Simulation summary

Formula & Symmetry & Theory & Average distance from Fe to its 15 nearest neighbors [angstrom] & Average distance from Co to its 15 nearest neighbors [angstrom] \\
\hline
B$_2$CoFe$_2$Ni & Cm & PBEsol & 2.452 & 2.451 \\